{"formula": "monoclinic K₃NaSiCN₄", "sg": "#8", "xc": "PET-OMat-S (machine-learned potential)", "remark": "doubtful: the cell and its end members may not have kept one structure", "mixing enthalpy with respect to C2/m K₄SiCN₄ and C2/m Na₄SiCN₄ [meV atom⁻¹]": 17.21}